With PBEsol ΔSCF on r²SCAN geometries, we obtain for an O atom (bonded to 1 Si at 1.64 Å and 1 Ta at 1.91 Å with an angle of 134°; 2.5 Å from the defect's centre; 2.0 Å into the amorphous SiO2 from the electrode's outer plane) at an O vacancy (3.9 Å into the amorphous SiO2 from the electrode's outer plane) in a stack of amorphous SiO₂ sandwiched between TaN(001) electrodes with 4.0 additional O atoms/nm² (remark: atoms' shifts narrowly missed their lab check; one small model of the interface; the oxide's binding energies are probably too high) a core-level O 1s binding energy (from the Fermi level, calibrated to one measured line) of 531.20 eV.

With r²SCAN+rVV10, we obtain for one Co atom adsorbed on the Al(111) slab with an applied equibiaxial tensile strain of 3% (remark: this method missed its lab check on metal adatoms; the adatom is metastable, as it's lower once it enters or rearranges the surface; it's partly embedded in the top layer) an adsorption energy from the free atom (negative if bound) of -3.436 eV.

Calculations on an O atom (bonded to 3 In; 2.62 Å from the defect) at interstitial H (charge +1; as a hydroxyl; nearest metals Zn at 2.4 Å, In at 2.8 Å, In at 2.8 Å, In at 2.9 Å and In at 3.2 Å) in amorphous In-Zn-O with In:Zn = 2:1 with r²SCAN (remark: such values missed their lab check; a learned potential made the glass) yield a quadrupole coupling C_Q of ¹⁷O of 4.04 MHz and a field-gradient asymmetry η of 0.64.

With RPBE, we obtain for diffusion of the pair of substitutional Cu and a vacancy on Co sites along the Σ11 (113)[1-10] symmetric tilt grain boundary in fluorite CoSi2 (remark: not checked against measurements) a segregation energy from the same defect in bulk CoSi2 (negative if bound) of -1.59 eV.

Calculations on Mo substituting for Si at the coincidence interface of tetragonal MoSi2(110) with Ti-terminated TiN(111) (one antisite atom per 0.71 nm², matched at 4:9 surface cells, rotated by 0.1°, TiN strained by 0.9% and 0.6%) with r²SCAN (remark: not checked against measurements; an idealized interface, with no sites tried inside the TiN; the conductor would break within itself first) yield a free-surface segregation energy from a substitutional site in bulk MoSi2 (negative if bound) (antisite atom on the TiN fracture surface) of -0.50 eV.

Calculations on the reaction Si-O + H2 → Si-H + H-O of one molecule with one Si-O bond in amorphous Zn2SiO4 (at one 1.6 Å bond picked as typical, with the attacked Si bonded to 4 O, and the leaving O to 1 Si and 2 Zn at angles of 96° and 149° to the bond) with rev-vdW-DF2 on r²SCAN+rVV10 geometries (remark: barely checked against measurements; a learned potential made the glass; other bonds change too; probably about 0.2 eV too low, to judge by coupled cluster on molecules; the search is unsure in glasses with a metal; reducing the cations instead may be far more favourable; the attacked bond doesn't fully break) yield a transition-state energy (relative to the free gas and the empty glass) of 1.74 eV and an activation barrier (from the molecule's lowest state beside the bond) of 1.55 eV.

With harmonic transition-state theory on rev-vdW-DF2, we obtain for the Langmuir-Hinshelwood step hfac* + NH₃* → Hhfac* + NH₂* on Ir(100) (Hhfac: hexafluoroacetylacetone (enol), hfac: hexafluoroacetylacetonate) (remark: this method missed its lab check on barriers; a lower minimum lies just before the saddle) a log10 of the forward rate constant in s⁻¹ (200 °C, per site at unit coverages) of 2.7, a log10 of the forward rate constant in s⁻¹ (300 °C, per site at unit coverages) of 4.3 and a log10 of the forward rate constant in s⁻¹ (400 °C, per site at unit coverages) of 5.5.

With rev-vdW-DF2 with HSE06 band edges, we obtain for F on Se's site in MgZn7Se8 (F-43m) (an ordered alloy, on the 16e site with 3 Zn + 1 Mg neighbours at a mean 2.47 Å, with the pure elements as reservoirs) (remark: not checked against measurements) a formation energy with Fermi level in mid gap of -1.86 eV and a most stable charge with Fermi level in mid gap of 1 e.

Calculations on N on O's site next to a vacancy of O in monoclinic HfO2 (P21/c) (on the O site with 3 Hf neighbours at a mean 2.08 Å and the O site with 3 Hf neighbours at a mean 2.08 Å, net spin 1 μB at charge +2 and 0 μB at charge +1, in a metastable form at charge +1) with HISS (remark: one charge is never the lowest (negative U); such values missed their lab check) yield a relaxation energy (charge +2, from the geometry of charge +1) of 1.30 eV, a Huang Rhys factor (charge +2, from the geometry of charge +1) of 39, an effective phonon energy (charge +2, along the +2/+1 configuration coordinate) of 28 meV, a relaxation energy (charge +1, from the geometry of charge +2) of 1.31 eV, a Huang Rhys factor (charge +1, from the geometry of charge +2) of 37 and an effective phonon energy (charge +1, along the +2/+1 configuration coordinate) of 31 meV.

With r²SCAN molecular dynamics, we obtain for the recoil ejection of MgF from the surface of initially bare MgO(100), then modified (O replaced by 2 F: 8.5 per nm²) (kick along the outward normal to the group MgF as a whole with ligands that it shared with its neighbours, which has 3 Mg-F, 1 Mg-O and 1 F-Mg bonds to the surface and whose Mg is outermost, 1.41 nm² cell at 0 K, one trajectory after a recoil of 9.7 eV, the departing fragment being the kicked atoms with any ligands that hung on them, less any that have broken away) a rise of the departing fragment (at 99.52 fs) of 3.51 Å.

Calculations on the complex formed by a native carbon interstitial and germanium on a lattice site in cubic diamond (carbon) (charge -2, Cs symmetry, local vibrational mode: the 2nd highest of 5 found about its light atoms) with r²SCAN (remark: the defect has a further local mode, which wasn't calculated) yield a share of the mode's kinetic energy (on the defect's C) of 0.58, a share of the mode's kinetic energy (on a C 1.38 Å from the defect's C) of 0.21, a share of the mode's kinetic energy (on a C 1.37 Å from the defect's C) of 0.15, a share of the mode's kinetic energy (on a C 1.33 Å from the defect's C) of 0.04 and an angle of the motion from a ⟨111⟩ direction (for the defect's C) of 10 degrees.

Calculations on the band of the bend of CH bonded to two C, Pt and Ru (the 8th highest in wavenumber of 8 such; 2 modes per cell) at the reacting site after the step Pt(MeCp)Me3 → C9H15Pt* + H* (Pt(MeCp)Me3 dissociates at a C-H bond of the ring's methyl) on adsorbate-free Ru(0001) (cell area 1.0 nm²) with r²SCAN+rVV10 (remark: such values missed their lab check in r2SCAN+rVV10; the product may have lower forms) yield a harmonic wavenumber of the band's lowest mode of 691 cm-1 and a harmonic wavenumber of the band's highest mode of 713 cm-1.

With HISS, we obtain for V_O–N complex near the a-HfO₂/a-SiO₂ interface (a-SiO₂ side of interface 1, d = 1.5 Å) (remark: one site in one model; the same calculation in HSE06 missed its lab check) a transition level above valence band of amorphous HfO2 (+1/-1) of 2.37 eV.

With r²SCAN, we obtain for a free-standing 0.68 nm thick (100) film of HfN (Fm-3m) (3 atomic layers, 300 K, current along [011], by projection on atomic spheres) a share of the ballistic conductance (layer 1 from the top, Hf/N) of 28.5 % and a share of the ballistic conductance (layer 2 from the top, Hf/N) of 43.1 %.

Calculations on an ordered monolayer of the carboxylic acid C3H6O2 (R-COOH → RCOO* + ½ H2, R = ethyl) on pristine RuAl(110) (packing density 3.99 molecules/nm², 1 per supercell) with optB88-vdW on rev-vdW-DF2 geometries (remark: not checked against measurements; r2SCAN+rVV10's magnetism here may be an artefact) yield a reaction energy per molecule (from the uncoated surface and the gas, negative if favourable) of -1.55 eV.

Calculations on Si₂Cl₆ on the Si-terminated IrSi(011) surface (axes b < a < c) with a precoverage of 5.1 F per nm² (surface cell area 1.57 nm²) with optB88-vdW//rev-vdW-DF2 (remark: the same calculation in rev-vdW-DF2 missed its lab check on clean surfaces) yield an adsorption energy (negative if bound) of -0.76 eV and a change in adsorption energy from the clean surface (positive if weaker) of -0.04 eV.

With r²SCAN, we obtain for an O atom (bonded to 1 In and 2 Ga; 3.46 Å from the defect) at interstitial H (charge +1; as a hydroxyl; nearest metals Zn at 2.3 Å, Zn at 2.5 Å, Ga at 2.7 Å, Ga at 3.0 Å and In at 3.0 Å) in amorphous InGaZnO₄ generated with a cooling rate of 270 K/ps (remark: not checked against measurements; a learned potential made the glass; without the cell's charged background, about 0.2 eV higher per unit of positive charge; with the core hole its sign may differ) an initial-state O 1s binding-energy shift (relative to its element's mean in the defect-free film) of 0.36 eV and an initial-state O 1s binding-energy shift (relative to the same atom without the defect) of 0.41 eV.

With RPBE on r²SCAN+rVV10 geometries, we obtain for a short-circuited W(110)/HfO₂(001)/W(110) capacitor with a polar Pca2_1 film (8 cation planes thick, bcc W strained to fit the film, abrupt single-domain model, polarization counted from cubic fluorite, with 1/2 O removed and 1/2 N added for each outermost cation at its top interface, polarized away from the top interface) (remark: not checked against measurements) an out-of-plane electric field in the film (negative if it opposes the polarization) of 3.0 MV/cm.

Calculations on Ce-doped zinc-blende ZnO (2.08% of cation sites) with 2.08% compensating cation vacancies (no applied stress, one SQS realization with cell contents Zn₄₆CeO₄₈) with r²SCAN (remark: not checked against measurements) yield an energy relative to the wurtzite phase of 17.7 meV per formula unit.

With RPBE//rev-vdW-DF2, we obtain for the reaction Rh(EtCp)(chd)* + O* → Rh(cyclo[CH2CHCHCHCHCH])(EtCp)* + OH* on Rh(111) precovered with 7.6 O per nm² (1.57 nm² cell, chd: 1,3-cyclohexadiene) (remark: the layer rearranges into a lower form than its reference; includes a transfer of charge that depends on the cell, and is probably overstated; the layer has a lower arrangement that the search missed; the search may have missed a lower arrangement of the layer) an activation barrier from the separately adsorbed reactants of 0.78 eV.

With r²SCAN+rVV10, we obtain for acetylacetone (enol) adsorbed on AlN(0001), with OH on three in four of the top Al atoms and H2O on the rest (molecular adsorption, coverage 1.00 nm⁻²) (remark: the slab has an unscreened polarization field; the surface is metastable, as it has a lower form) a shortest hydrogen bond (O-H···O, from the surface's H to the acceptor) of 1.99 Å.

Calculations on BCl₃ adsorbed on the clean adatom–rest-atom reconstructed Si(111)-(2×2) surface (coverage 0.65 per nm², reacted: split into BCl2 (on Si) and Cl (on Si), 1 B-Cl bond opened) with ωB97M-V//r²SCAN+rVV10 (remark: the same calculation in r2SCAN+rVV10 missed its lab check; other products may be lower) yield a reactive adsorption energy from the gas (negative if exothermic) of -2.18 eV.

Calculations on V (Im-3m) (in tension along [100], other stresses relaxed) with PBEsol (remark: not checked against measurements; in r2SCAN an instability sets in before the peak) yield an engineering tensile strain at the peak stress of 17.5 %.

With r²SCAN, we obtain for an extra Au atom in OSG (SiCOH) with a methyl group on every Si (energetically preferred site of each cell, arithmetic mean over cells) (remark: not checked against measurements; the glass is a bond-switching model) a transition level above valence band (+1/0) of 2.46 eV and a transition level above valence band (0/-1) of 3.22 eV.

With r²SCAN, we obtain for fcc Ag Σ11 (113)[1-10] symmetric tilt grain boundary containing S solute (solute coverage of one atom per 0.70 nm²) (remark: not checked against measurements) a free-surface segregation energy from a substitutional site in bulk Ag (negative if bound) (solute at its most stable site on either fracture surface) of -1.35 eV.

With HSE06, we obtain for arsenic on the aluminum site near the interface of Al₂O₃ on cation-terminated In₀.₅Ga₀.₅As(001) (3.2 Å into the amorphous Al2O3 from interface 1, the upper cation-terminated (001) face of In0.5Ga0.5As against Al2O3, at a site bonded to 4 O, Fermi level at the VBM of In0.5Ga0.5As, against grey As and fcc Al) (remark: one site in one model; not converged with the cell's size; a hybrid's energy for a metal is a doubtful reference; not checked against measurements) a formation energy (charge 0) of 5.68 eV.

With HSE06 on r²SCAN geometries, we obtain for an O atom (bonded to 1 In and 2 Ga at 1.86 to 2.19 Å) in amorphous In-Ga-O with In:Ga = 1:1 (sample 7, generated by quenching, no defect introduced) (remark: such values missed their lab check; a learned potential made the glass) a quadrupole coupling C_Q of ¹⁷O of 6.61 MHz.

With TASK, we obtain for N_O near the a-SiO₂/a-InGaZnO₄ interface (a-InGaZnO₄ side of interface 2, d = 1.1 Å) (remark: one site in one model; one charge is only metastable; the glass itself may hold the carrier; includes a wider rearrangement of the stack; the same calculation in HSE06 missed its lab check) a transition level above valence band of amorphous InGaZnO4 (+3/+2) of -0.73 eV and a transition level above valence band of amorphous InGaZnO4 (+1/0) of -0.55 eV.

Calculations on the complex formed by a hydrogen interstitial defect and a nitrogen-site vacancy in β-silicon nitride (nitrogen site having 3 silicon neighbours, mean distance 1.73 Å, excess of spin-up over spin-down worth 0 μB at charge +2 and 1 μB at charge +1) with DD-r²SCAN (remark: one charge is never the lowest (negative U)) yield a transition level above valence band (+2/+1) of 2.81 eV and a transition level below conduction band (+2/+1) of 4.14 eV.

With r²SCAN with HSE06 band edges, we obtain for a tungsten interstitial defect in ζ-niobia (at the chemical-potential limit giving the lowest formation energy, Δμ(W) = -0.05 eV (elemental reference)) (remark: a lower state may be missing; the guest may have taken a host atom's site; not checked against measurements) a formation energy with Fermi level at valence band top (charge +4) of -11.98 eV.

Calculations on the gas-phase ion-pair formation e⁻ + Htriaz → (CH3)2CHNN⁻ (as loosely held pieces) + NHiPr⁺ (rearranged) + e⁻ (parent molecule: 1,3-diisopropyltriazene) with CCSD(T)//ωB97X-D3(BJ) (remark: not checked against measurements) yield a thermochemical threshold energy at 0 K of 6.09 eV.

With harmonic transition-state theory on optB88-vdW//rev-vdW-DF2, we obtain for CH₃CH(CH₃)CH₃* → CH₃CH(CH₂)CH₃* + H* on Al/Cu-terminated θ-CuAl₂(101) (remark: the same calculation in rev-vdW-DF2 missed its lab check on barriers) a log10 of the forward rate constant in s⁻¹ (200 °C) of -4.4, a log10 of the forward rate constant in s⁻¹ (300 °C) of -1.5, a log10 of the forward rate constant in s⁻¹ (400 °C) of 0.5, a log10 of the backward rate constant in s⁻¹ (300 °C, per site at unit coverages) of 0.6 and a log10 of the reaction probability per collision from the gas (300 °C) of -13.1.